Calculated properties

Task: estimate the DD-r²SCAN result for the V_N–H_i complex in beta-silicon nitride (P6_3/m) (N site, CN = 3 (Si), d_avg = 1.74 Å, M = 0 μB (q = -2), 1 μB (q = -3)) (remark: such values missed their lab check).
Answer: luminescence band width at 0 K for capture of a hole by the defect with charge -3 0.65 eV

Q: What does transition-state theory on RPBE//r²SCAN+rVV10 give for the etch step (*Ge)GeF3 + H2O(g) → *GeH + GeF3(OH)(g) (H2O breaking the last Ge-Ge back bond; once the site has reacted with 2 F2) on Ge(111), with one F on each top Ge atom (1.25 nm² cell) (remark: r2SCAN+rVV10 missed its lab check on barriers; a higher saddle may lie on the way; an adsorbed atom starts beneath the surface; other bonds change too)?
A: The log base 10 of the number of barrier crossings per second per open site from the gas at 25 °C and 1 Torr is -4.5, the log base 10 of the number of barrier crossings per second per open site from the gas at 250 °C and 1 Torr is -1.7 and the log base 10 of the number of barrier crossings per second per open site from the gas at 600 °C and 1 Torr is -0.2.

Task: estimate the HSE06 ΔSCF on r²SCAN geometries result for a Ga atom (neighbours O at 1.82, 1.84 and 1.89 Å; H at 1.58 Å; nearest metal Ga at 2.98 Å; 1.58 Å from the defect) at an O vacancy holding two H (charge +2; as one H on metal and a hydroxyl; the missing O was bonded to 2 In and 1 Ga; nearest metals Ga at 1.8 Å, In at 2.3 Å, In at 2.9 Å, In at 3.7 Å and Ga at 3.7 Å) in amorphous ternary oxide containing indium and gallium in a mole ratio of 1 to 1 (remark: not checked against measurements; a learned potential made the glass; without the cell's charged background, about 0.2 eV higher per unit of positive charge).
Answer: Ga 2p XPS binding energy shift vs. the mean over Ga atoms in the defect-free film 0.12 eV

Q: What does harmonic transition-state theory on rev-vdW-DF2 give for the reaction CHC(CH)N* → CHCCH* + N* on Co/Si-terminated CoSi2(110) (remark: this method missed its lab check on barriers; the surface itself rearranges)?
A: The log10 of the forward rate constant in s⁻¹ at 200 °C is -5.5, the log10 of the forward rate constant in s⁻¹ at 300 °C is -2.2, the log10 of the forward rate constant in s⁻¹ at 400 °C is 0.1 and the log10 k_b (s⁻¹ per site, unit coverages) at 300 °C is 9.4.

Task: estimate the TASK result for N substituting for O together with added H near the amorphous SiO2/amorphous InGaZnO4 interface (structural model 2) (1.8 angstroms inside the SiO2 (amorphous) from interface 1) (remark: one site in one model; a metastable level in HSE06; the passivant doesn't stay bonded at the defect; includes a wider rearrangement of the stack; an unsure charge correction; its depth differs with its charge; the same calculation in HSE06 missed its lab check).
Answer: thermodynamic transition level ε(+4/+3) relative to the valence band maximum of amorphous InGaZnO4 0.24 eV

Q: What does PBEsol + non-self-consistent spin-orbit coupling on rescaled r²SCAN geometries give for a free-standing wire, 0.86 nm across and running along [110], of Nb3Al (triniobium aluminide) (Pm-3n) (Al6Nb18 per period, 24 atoms in total) (remark: functionals differ widely on its moments; run without spin, though it may be magnetic)?
A: The N(E_F) is 1.06 states/(eV atom).

Task: estimate the DFT-PBEsol result for the band of the bend of SiH bonded to Ge and two Si (2 modes per cell) beside the reacting site before the step Si2H6(g) → Si2H5* + H* (at two bonded surface atoms (bare Si and bare Ge)) on (110)-oriented silicon with hydrogen surface termination outside the reaction site (in-plane cell area of 1.3 nm²).
Answer: intensity-weighted mean harmonic frequency 583 1/cm

Q: What does r²SCAN+rVV10 give for a loss peak (mostly the O-H stretch of weakly hydrogen-bonded OH bonded to Si) in the infrared difference spectrum (after less before, reacting groups only, field normal to the surface, 20 cm-1 line width) of the step Si-O-H* + HfCl4 → Si-O-HfCl3* + HCl (earlier: SiCl4 binds at O-H and loses Cl as HCl, then H2O replaces the grafted group's Cl with OH, releasing HCl (three times)) on hydroxylated α-cristobalite SiO2(101) (single silanols, 4.9 OH/nm²) (in-plane cell area of 1.6 nm²) (remark: such values missed their lab check in r2SCAN+rVV10; the product may have lower forms)?
A: The harmonic frequency is 3757 1/cm.

Task: estimate the DFT-r2SCAN result for an O atom (bonded to 3 In and 1 Zn at 2.11 to 2.19 Å) in amorphous ternary oxide containing indium and zinc in a mole ratio of 5 to 1 (quenched, defect-free, sample ID 3) (remark: such values missed their lab check; a learned potential made the glass).
Answer: ¹⁷O quadrupolar coupling constant C_Q -1.11 MHz and asymmetry η_Q of the quadrupole coupling tensor 0.69

Q: What does HSE06 ΔSCF on r²SCAN+rVV10 geometries give for a surface Ti atom (bonded to 5 O, and to O of the adsorbate; 0.7 Å below the adsorbate-free surface's top heavy atom) beside intact adsorbed H2O on bare anatase TiO2(101) (coverage 0.86 per nm²) (remark: less sure for a transition metal in a compound)?
A: The ΔE_B(Ti 2p3/2) relative to the substrate line is 0.05 eV.

Q: What does DFT-r2SCAN give for interstitial B in zinc-blende AlAs (F-43m) (in the lowest form on its migration path) (remark: a rival form or path lies close; not checked against measurements)?
A: The relaxation volume for q = -1, E_F at the VBM is 17.0 Å³ and the trace of the relaxation volume tensor for q = -1, E_F at the CBM is 20.1 Å³.

Task: estimate the optB88-vdW//rev-vdW-DF2 result for the reaction RuCl* + H* → Ru* + HCl* on Al/Ru-terminated RuAl(110) (remark: the same calculation in rev-vdW-DF2 missed its lab check; the path's real top is probably higher; probably too high; only an estimate, as no saddle converged).
Answer: energy barrier measured from the isolated adsorbed reactants 2.35 eV

Q: What does DFT-r2SCAN give for the Cl_O–H_i complex in Cu2O (dicopper oxide) (Pn-3m) (charge 0, C1 symmetry, local vibrational mode: the 3rd highest of 3) (remark: the structure may be metastable in r2SCAN; may depend on the cell's size and k-points)?
A: The fraction of the mode's kinetic energy localized on the defect's H atom is 0.95 and the angle between ⟨111⟩ and the displacement of the defect H atom is 6 degrees.

Q: What does DFT-PBEsol give for tetragonal (P42/nmc) Hf0.5Zr0.5O2 with Al on 3.12% of the cation sites, Sc on 3.12% of the cation sites and compensating vacancies on 1.56% of the O sites (stress-free, one quasi-random Hf15Zr15AlScO63 cell) (remark: the same calculation in r2SCAN+rVV10 missed its lab check)?
A: The E − E_Pca2_1 is 19.1 meV per formula unit.

Q: What does optB88-vdW//rev-vdW-DF2 give for Mo((CH3)3CNH)((CH3)3CN)N adsorbed on Mo/N-terminated β-Mo2N(001) (remark: the same calculation in rev-vdW-DF2 missed its lab check)?
A: The formation energy referenced to solid Mo and gas-phase CH4, NH3 and H2 is 2.54 eV.

Task: estimate the DD-r²SCAN result for the In_Hf–Li_i complex in monoclinic hafnium dioxide (P2_1/c) (most stable geometry for each charge state) (remark: the supercell may bias an open shell's anisotropy; not checked against measurements).
Answer: P_min (q = +1, E_F at VBM), lowest principal value of the elastic dipole tensor P_ij (P > 0 for expansion) 4.3 eV, middle of the three eigenvalues of the elastic dipole P, charge state q = +1, Fermi level pinned at the VBM, P > 0 for expansion 7.9 eV and largest eigenvalue of the defect force-dipole tensor at charge +1, with the Fermi level at the valence band edge (positive when the defect expands the lattice) 9.5 eV

Task: estimate the r²SCAN+rVV10//rev-vdW-DF2 result for SiClN(CH3)2* → N(CH3)2* + SiCl* on the Mo/Si-terminated tetragonal MoSi2(110) surface (remark: the same calculation in rev-vdW-DF2 missed its lab check).
Answer: activation energy from the adsorbed reactant 0.98 eV

Q: What does DFT-r2SCAN give for As at the Σ9 (114)[1-10] symmetric tilt grain boundary in bcc Mo (most stable site, one solute atom per 0.84 nm²)?
A: The d_min(As-Mo) at the As solute is 2.55 angstrom, the As solute charge from Bader analysis is -1.03 e and the Voronoi volume V_V of solute As is 14.8 Å³.

Task: estimate the ωB97M-V//ωB97X-D3(BJ) result for the gas-phase formation of SiH2IOC(CH3)(O) and HI from SiH2I2 and CH3C(O)OH by protonolysis.
Answer: ratio of the Eckart tunneling-corrected to the uncorrected rate constant for the highest TS at 100 °C 1, ratio of the Eckart tunneling-corrected to the uncorrected rate constant for the highest TS at 200 °C 1, ratio of the Eckart tunneling-corrected to the uncorrected rate constant for the highest TS at 300 °C 1 and ratio of the Eckart tunneling-corrected to the uncorrected rate constant for the highest TS at 400 °C 1

Task: estimate the RPBE//r²SCAN+rVV10 result for the reaction NH2* → NH* + H* (ligand's decomposition on a metal; following NH3 → NH2* + H) on bare Pt(111) (1.07 nm² cell) (remark: not checked against measurements; its electronic state is in doubt).
Answer: energy of the products relative to the reactants 0.35 eV and reaction energy to the product at the most stable site found 0.10 eV

Q: What does rev-vdW-DF2 give for the reaction HF* → F* + H* on Si-terminated PtSi(011) (axes b < a < c) precovered with 5.7 F per nm² (in-plane cell area 1.58 nm²) (remark: this method missed its lab check on clean surfaces' barriers; the surface itself rearranges; the layer rearranges into a lower form than its reference; counts from the reactant's rearranged layer; the top may be too high, as its layer is in a higher form than the reactant's)?
A: The activation energy from the adsorbed reactant is 1.16 eV.

Task: estimate the ωB97M(2) with measured sublimation enthalpies result for the reaction Rh(hfac)(CO)2(g) + 10/3 O3(g) + 5/2 H2(g) → Rh(s) + 7 CO2(g) + 6 HF(g) (hfac: hexafluoroacetylacetonate) (remark: the same calculation in ωB97M-V missed its lab check).
Answer: 298 K reaction enthalpy -31.68 eV

Task: estimate the G0W0@ωB97X-D3(BJ)//ωB97X-D3(BJ) result for gaseous Rh(PF3)4 (name: tetrakis(trifluorophosphine)rhodium) (remark: not checked against measurements).
Answer: binding energy of occupied level 13, counted from the highest, with levels of like energy grouped 17.7 eV, binding energy of occupied level 14, counted from the highest, with levels of like energy grouped 18.8 eV, binding energy of occupied level 15, counted from the highest, with levels of like energy grouped 19.5 eV, binding energy of occupied level 16, counted from the highest, with levels of like energy grouped 19.7 eV, binding energy of occupied level 17, counted from the highest, with levels of like energy grouped 22.8 eV and binding energy of occupied level 18, counted from the highest, with levels of like energy grouped 22.9 eV

Task: estimate the LAK ΔSCF on r²SCAN geometries result for a Ga atom (neighbours O at 1.86, 1.98, 1.98, 1.98 and 2.03 Å; nearest metal In at 2.83 Å) in amorphous ternary oxide containing indium and gallium in a mole ratio of 3 to 1 (quenched, defect-free, sample ID 7) (remark: not checked against measurements; a learned potential made the glass).
Answer: Ga 2p XPS binding energy shift vs. the mean over Ga atoms in the defect-free film 0.24 eV

Q: What does ωB97M-V//ωB97X-D3(BJ) give for the gas-phase dissociative ionization e⁻ + Co(CO)(NO)(NMe3) → Co(CO)(NMe3)⁺ + NO + 2 e⁻ (remark: not checked against measurements; the double hybrid and the other functionals disagree; spin-contaminated)?
A: The thermochemical reaction threshold ΔE(0 K) is 7.10 eV.

Q: What does r²SCAN+rVV10 give for RP-structured Ca4Zr3O10 ((001) film at +2% biaxial strain, space group Pc, the ideal Ruddlesden-Popper cell's axes a ≤ b) (remark: this method missed its lab check; the Ruddlesden-Popper cell can't hold tilts that may lower it; r2SCAN+rVV10 missed a lab check of how strain shifts anatase's soft mode)?
A: The frequency of the soft mode polarized along a is 203 1/cm, the b-axis soft-mode frequency is 203 1/cm, the soft TO mode frequency for E ∥ c is 139 1/cm, the relative contribution of the soft mode to the lattice dielectric constant along a is 0.07, the soft-mode share of the b-axis lattice permittivity is 0.07 and the c-axis soft-mode contribution normalized to the c-axis ionic dielectric constant is 0.14.

Q: What does LAK on r²SCAN geometries give for an O atom (neighbours Zn at 1.88 Å (which has 4 O), Zn at 1.96 Å (3 O), Ga at 1.98 Å (6 O), Zn at 2.09 Å (4 O); 2.62 Å from the defect) at interstitial H (charge -1; as H on metal; nearest metals Zn at 1.6 Å, Zn at 1.8 Å, Zn at 2.9 Å, In at 3.3 Å and Ga at 3.5 Å) in In-Ga-Zn oxide (amorphous, 1:2:1 metal atomic ratio) (remark: such values missed their lab check; a learned potential made the glass; usually not the lowest form at this charge; includes a lasting rearrangement of the glass)?
A: The ¹⁷O quadrupolar coupling constant C_Q is 2.31 MHz and the asymmetry η_Q of the quadrupole coupling tensor is 0.38.

Task: estimate the DFT-PBEsol result for RP-structured Ba5Zr4O13 (stress-free C2/c structure, axes of the undistorted Ruddlesden-Popper cell, a ≤ b) (remark: its symmetry isn't settled).
Answer: lattice constant a 4.182 angstrom, b-axis lattice constant 4.182 angstrom, unit-cell dimension c 38.335 angstrom and formula unit volume V_fu 335.19 Å³

Task: estimate the LAK on r²SCAN geometries result for CdTe:Br (F-43m, N_Br = 9.0×10²⁰ cm⁻³, 6.25% of Te sites) (ordered doping with neutral centers, lattice parameters constrained to undoped r2SCAN+rVV10 values, excluding spin-orbit coupling) (remark: the same calculation in HSE06 missed its lab check; the sampled k-points may miss some valleys).
Answer: absorption-edge upshift ΔE (undoped host + jellium, same electron concentration n) 1.199 eV, electron optical mass in the jellium-doped pure host at equal carrier density 0.363 m₀ and intraband plasma frequency of the pure host at equal electron doping with a homogeneous neutralizing background 1.85 eV

Task: estimate the one-shot HSE06 on r²SCAN+rVV10 orbitals and geometries result for a Pca2_1 Hf0.5Zr0.5O2 (111) slab in vacuum (6 cation layers) (polar axis c, Hf and Zr in alternate planes, with 1 × (OH⁻ added on the positive face and H⁺ added on the negative face), doped with 1 Sr for Hf and 1 O vacancy per 45 Å² cell, dopants in the outermost cation layer at the polarization's negative face) (remark: not checked against measurements; includes a lasting rearrangement of the host; sensitive to the arrangement of H; the k-mesh can miss a band edge).
Answer: IP of the P+ surface 7.34 eV, ionization energy of the negative polar surface 5.88 eV, electron affinity of the positive polar surface 2.30 eV, EA (negative polar face) 0.84 eV and calculated VBM–CBM gap (counting any surface states) 5.04 eV

Task: estimate the HSE06 on r²SCAN geometries result for the Ia-3 phase of In2O3 in which bismuth substitutes for 6.25% of the indium atoms (1.9×10²¹ dopants per cm³) (charge-neutral periodic doping, site bonded to 6 oxygen atoms, cell fixed to the undoped r2SCAN lattice, dopant site symmetry -3, no spin-orbit interaction) (remark: not checked against measurements).
Answer: calculated host bandgap before doping 2.587 eV

Task: estimate the r²SCAN on HSE06 geometries result for Mg on Ga's site next to Sn on Ga's site in β-Ga2O3 (C2/m) (charge +1, spin 1/2, on the Ga site with 6 O at a mean 2.00 Å and the Ga site with 6 O at a mean 2.00 Å, about C1 symmetry, nucleus: O with 3 Ga at 1.85 to 1.93 Å, 2.76 Å from the atom with the most spin) (remark: in a test radical the isotropic part was over 25% off the all-electron value).
Answer: ¹⁷O isotropic hyperfine coupling constant -6.62 MHz and A_dip(¹⁷O) (A∥ = A_iso + 2A_dip) -8.42 MHz